Sc4AsTe3 (P63/mmc), (10-10) surface
functional: r2SCAN
remark: on (10−10), next to Sc
r2SCAN activation energy for dissociation of adsorbed H2: 0.18 eV
transition-state energy ETS for dissociative adsorption of H2 (r²SCAN): -0.03 eV
r2SCAN energy of H2 fragments coadsorbed on neighboring sites: -0.40 eV

tetragonal GeLi2O5V(1 0 1) surface (P4/nmm, no. 129)
functional: r2SCAN
remark: on (101), nearest to O and V
r2SCAN activation energy for dissociation of adsorbed H2: 0.74 eV
H2 dissociation barrier starting from the gas-phase molecule at the r2SCAN level: 0.612 eV
r2SCAN energy of H2 fragments coadsorbed on neighboring sites: 0.21 eV
transition-state energy ETS for dissociative adsorption of H2 (r²SCAN): 0.61 eV

monoclinic BiNiO3(0 1 0) surface (P2_1/c, no. 14)
functional: r2SCAN
remark: on the second side of (010), next to Ni and O
r2SCAN activation energy for dissociation of adsorbed H2: 0.41 eV
H2 dissociation barrier starting from the gas-phase molecule at the r2SCAN level: 0.36 eV
r2SCAN energy of H2 fragments coadsorbed on neighboring sites: -1.24 eV
transition-state energy ETS for dissociative adsorption of H2 (r²SCAN): 0.36 eV

cubic ordered Zr0.125Ti0.875N(1 0 0) surface (Fm-3m, no. 225)
functional: r2SCAN
remark: on the TiN side of (100), next to N and Ti
r2SCAN activation energy for dissociation of adsorbed H2: 0.71 eV
H2 dissociation barrier starting from the gas-phase molecule at the r2SCAN level: 0.586 eV
r2SCAN energy of H2 fragments coadsorbed on neighboring sites: 0.42 eV
transition-state energy ETS for dissociative adsorption of H2 (r²SCAN): 0.59 eV

Nb2C (P-3m1), (0001) surface
functional: r2SCAN
remark: on (0001), next to Nb
r2SCAN activation energy for dissociation of adsorbed H2: 0.06 eV
r2SCAN energy of H2 fragments coadsorbed on neighboring sites: -2.13 eV
transition-state energy ETS for dissociative adsorption of H2 (r²SCAN): -0.56 eV

orthorhombic N4Y3Zr(2 0 1) surface (Cmmm, no. 65)
functional: r2SCAN
remark: on (201), next to N and Y
r2SCAN activation energy for dissociation of adsorbed H2: 0.36 eV
H2 dissociation barrier starting from the gas-phase molecule at the r2SCAN level: 0.251 eV
r2SCAN energy of H2 fragments coadsorbed on neighboring sites: -0.11 eV
transition-state energy ETS for dissociative adsorption of H2 (r²SCAN): 0.25 eV

monoclinic LaP2(0 1 0) surface (Cc, no. 9)
functional: r2SCAN
remark: on (010), next to La and P
r2SCAN activation energy for dissociation of adsorbed H2: 0.16 eV
H2 dissociation barrier starting from the gas-phase molecule at the r2SCAN level: 0.02 eV
r2SCAN energy of H2 fragments coadsorbed on neighboring sites: -0.22 eV
transition-state energy ETS for dissociative adsorption of H2 (r²SCAN): 0.02 eV

orthorhombic LaO3Tm(1 0 0) surface (Pnma, no. 62)
functional: r2SCAN
remark: on (100), next to La, O and Tm
r2SCAN activation energy for dissociation of adsorbed H2: 0.19 eV
H2 dissociation barrier starting from the gas-phase molecule at the r2SCAN level: 0.031 eV
r2SCAN energy of H2 fragments coadsorbed on neighboring sites: -0.52 eV
transition-state energy ETS for dissociative adsorption of H2 (r²SCAN): 0.03 eV

tetragonal O5Sc4(0 0 1) surface (I4/m, no. 87)
functional: r2SCAN
remark: on (001), next to Sc
r2SCAN activation energy for dissociation of adsorbed H2: 0.38 eV
H2 dissociation barrier starting from the gas-phase molecule at the r2SCAN level: 0.27 eV
r2SCAN energy of H2 fragments coadsorbed on neighboring sites: -0.86 eV
transition-state energy ETS for dissociative adsorption of H2 (r²SCAN): 0.27 eV

orthorhombic LaPtSn2(1 0 5) surface (Immm, no. 71)
functional: r2SCAN
remark: on (105), next to La
r2SCAN activation energy for dissociation of adsorbed H2: 0.48 eV
H2 dissociation barrier starting from the gas-phase molecule at the r2SCAN level: 0.31 eV
transition-state energy ETS for dissociative adsorption of H2 (r²SCAN): 0.31 eV

Sr16Ru15O48 (P-1), (001) surface
functional: r2SCAN
remark: on the SrO side of (001), nearest to O and Sr
r2SCAN activation energy for dissociation of adsorbed H2: 0.15 eV
H2 dissociation barrier starting from the gas-phase molecule at the r2SCAN level: 0.05 eV
transition-state energy ETS for dissociative adsorption of H2 (r²SCAN): 0.05 eV

hexagonal HfMoNi6(0001) surface (P-6m2, no. 187)
functional: r2SCAN
remark: on the MoNi3 side of (0001), next to Mo
r2SCAN activation energy for dissociation of adsorbed H2: 0.10 eV
transition-state energy ETS for dissociative adsorption of H2 (r²SCAN): -0.32 eV